Computed values

r2SCAN+rVV10 run on AlCl3 on F-passivated α-Al2O3(0001) with 5.1 terminal and 5.1 bridging F per nm², molecularly adsorbed at 0.73 per nm² (remark: not checked against measurements) finished: ΔE_ads relative to ½ Al2Cl6(g) = -0.88 eV
LDA run on polar o-ZrO2 with 6.25% of the cations replaced by Ba and 3.12% of the O sites left vacant as compensation, (001) thin film under 0% biaxial strain, one quasirandom Zr30Ba2O62 supercell (remark: not checked against measurements) finished: mean static dielectric constant at fixed strain = 25.4, out-of-plane static dielectric constant at fixed strain = 28.3, average high-frequency dielectric constant ε_∞ = 5.43, clamped static relative permittivity along a (long axis) = 22.3, low-frequency dielectric constant along [010], clamped cell = 25.6, static dielectric constant along the polar c axis at fixed strain = 28.3
HSE06 (relaxed in HSE06) run on F on O's site in amorphous InGaZnO4 (cooled at 270 K/ps), at an O site originally bonded to Ga at 1.88 Å, In at 2.08 Å, Zn at 2.28 Å, In at 2.36 Å, Fermi level at the conduction band minimum, against ½F2 and ½O2 (remark: a learned potential made the glass; not checked against measurements; one site in one model) finished: ΔE_f (charge +1) = -0.77 eV
r2SCAN+rVV10 run on layered hexagonal GaN alloyed with Zn and Ti (16.7% and 16.7% of the cation sublattice, respectively), flat layers imposed, zero stress, one Ga32Zn8Ti8N48 special quasirandom structure (SQS) finished: effective coordination number (ECN) of Ga = 3.8, average first-shell bond length of Ga = 1.959 Å, effective coordination number (ECN) of Zn = 3.8, average first-shell bond length of Zn = 2.032 Å, effective coordination number (ECN) of Ti = 4.1, average first-shell bond length of Ti = 1.964 Å
LAK run on LiCo6Ge6 [P6/mmm], r2SCAN structure finished: G/A (ballistic) across (0001) = 0.836 ×10¹⁵ S/m², G/A (ballistic) across (10-10) = 0.225 ×10¹⁵ S/m², G/A (ballistic) across (11-20) = 0.227 ×10¹⁵ S/m², G/A (ballistic) across (10-11) = 0.474 ×10¹⁵ S/m²
ωB97M-V//ωB97X-D3(BJ) run on the gas-phase dissociative electron attachment e⁻ + Rh(acac)(C4H6) → Rh(acac)⁻ + 1,3-C4H6, acac: acetylacetonato, ligand: butadiene (remark: not checked against measurements; a ground state's spin is unsure; spin-contaminated) finished: thermodynamic threshold energy at 0 K = 2.33 eV
HSE06 at r2SCAN's lattice run on monoclinic hafnium oxide [#14], Ca–N complex (Ca(Hf)–N(O)), net charge +2, oxygen site of coordination number 3, defect symmetry C1 finished: interatomic distance d_N–O from the defect N, averaged over 2 adjacent O atoms = 1.346 Å
r2SCAN run on tetragonal P42/nmc Hf0.5Zr0.5O2 with Al substituting 6.25% of the cation sites and charge-compensating vacancies on 1.56% of the O sites, epitaxially strained to the (111) plane of the polar phase at -2% biaxial strain, in its own lowest-energy orientation, single Hf15Zr15Al2O63 SQS (remark: the same calculation in r2SCAN+rVV10 missed its lab check; the tetragonal cell is distorted, and is tetragonal only on average) finished: mean static dielectric constant at fixed strain = 29.2, static κ normal to the film at fixed strain, fourfold axis about 55° off the film normal = 23.2, lowest principal clamped static permittivity ε^S = 18.4, middle principal static relative permittivity at fixed strain = 25.7, greatest principal value of the static relative permittivity tensor at zero strain change = 43.3
ωB97M-V//ωB97X-D3(BJ) run on gas-phase ligand exchange Ir(hfac)(CO)2 + AlH3 → IrH(CO)2 + AlH2(hfac), hfac: hexafluoroacetylacetonate finished: κ_Eck at 100 °C for the highest-lying TS = 1, κ_Eck at 200 °C for the highest-lying TS = 1, κ_Eck at 300 °C for the highest-lying TS = 1, κ_Eck at 400 °C for the highest-lying TS = 1
RPA@PBEsol//r2SCAN+rVV10 run on SiMe3(OMe) adsorbed on dried amorphous SiO2, with strained, exposed Si and 1.4 free OH per nm², molecularly adsorbed at 0.69 per nm² (remark: not checked against measurements; one small patch, and a learned potential made the glass; the surface is metastable, as it has a lower form) finished: adsorption energy (negative if bound) = -1.34 eV
r2SCAN ΔSCF run on silicon-I, Al–C complex (Al(Si)–C(i)), charge -1, atom: C with 3 Si at 1.76 to 1.80 Å, part of the defect (remark: such values missed their lab check; one k-point can split like atoms by about 0.3 eV) finished: C 1s core-level shift with respect to C_Si in the 0 charge state = -2.88 eV, initial-state contribution to the C 1s core-level shift relative to substitutional C on the Si site in charge state 0 = -2.82 eV, core-hole screening contribution to the C 1s binding-energy shift with respect to substitutional C_Si with charge 0 = -0.06 eV
r2SCAN run on gallium nitride [#186], magnesium at a substitutional gallium site at the extrinsic stacking fault on the (0001) plane, q = -1 (remark: not checked against measurements) finished: dopant segregation energy at the site closest to the fault plane, taken from the side of the polar fault with the lower dopant energy, negative values meaning segregation is favored = 0.244 eV, dopant segregation energy at the most favorable site near the fault, taken from the side of the polar fault with the lower dopant energy, negative values meaning segregation is favored = 0.059 eV
r2SCAN+rVV10 run on (001)-oriented polar orthorhombic HfO2 (space group Pca2_1) between short-circuited (110)-oriented tungsten electrodes, 8 cation planes thick, bcc W strained to fit the film, abrupt single-domain model, polarization counted from cubic fluorite, planes counted from the interface that the polarization points away from (remark: not checked against measurements) finished: out-of-plane component of the cation–anion relative polar displacement for cation layer 2 = 0.29 Å, out-of-plane component of the cation–anion relative polar displacement for cation layer 3 = 0.30 Å, out-of-plane component of the cation–anion relative polar displacement for cation layer 4 = 0.30 Å, out-of-plane component of the cation–anion relative polar displacement for cation layer 5 = 0.31 Å, out-of-plane component of the cation–anion relative polar displacement for cation layer 6 = 0.31 Å, out-of-plane component of the cation–anion relative polar displacement for cation layer 7 = 0.31 Å
HSE06 on r2SCAN+rVV10 geometries run on c-CeO2(100) (fluorite, Fm-3m, free-standing slab, 6 cation layers), H2O coverage of 3 per 29 Å² on each side (remark: not checked against measurements; some molecules are loosely bound and turn easily; sensitive to the arrangement of H; the k-mesh can miss a band edge) finished: E_EA from the bulk CB edge on the high-vacuum-level side of the film = 4.25 eV, E_vac − E_CBM(bulk) at the face with the lower vacuum level = 3.96 eV
harmonic transition-state theory on rev-vdW-DF2 run on the reaction C2H4* → 2 CH2* on Mo(111) (remark: this method missed its lab check on barriers) finished: log10 of the forward rate coefficient in s⁻¹ at 200 °C = 3.7, log10 of the forward rate coefficient in s⁻¹ at 300 °C = 5.4, log10 of the forward rate coefficient in s⁻¹ at 400 °C = 6.5, log10 of the site-normalized backward rate constant in s⁻¹ at unit coverages, 300 °C = 5.5, log10 of the fraction of gas-phase collisions with the surface that lead to reaction at 300 °C = 0.0
harmonic transition-state theory on RPBE//rev-vdW-DF2 run on elementary step Al(CH3CH(CH2)CH3)3Cl* → Al(CH3CH(CH2)CH3)2Cl* + CH3CH(CH2)CH3* over the Al–Ir-terminated (110) surface of IrAl (remark: a bond is so stretched that an adsorbate may be little more than its pieces; the path may not begin at the reactant's pose; DFT didn't follow the whole path) finished: log10 of the forward rate coefficient in s⁻¹ at 200 °C = 10.3, log10 of the forward rate coefficient in s⁻¹ at 300 °C = 10.8, log10 of the forward rate coefficient in s⁻¹ at 400 °C = 11.1